Compound & Space group & Case & Method & Remark & Result \\
\hline
BaLa5Sb6 & C2/m & (010) surface, 6.9 Å film & PBEsol & - & surface energy per unit area 1.06 J m-2 \\
Ga2In2SeTe3 & P3m1, no. 156 & neutral Se-site vacancy (VSe), 32-atom supercell & r2SCAN50 & doubtful & calculated largest eigenvalue gap in the neighborhood of the Fermi level 2.296 eV; calculated ε(lowest unoccupied) − ε(highest occupied) 2.296 eV \\